Compound  Space group  Theory  Remark  Alloy formation enthalpy from the I4mm parent compounds InGeGaTe3 and InSnGaTe3 [meV per atom]
Ga2GeIn2SnTe6  Amm2, No. 38  DFT-LDA  doubtful: it includes the strain energy of another functional's geometry  5.277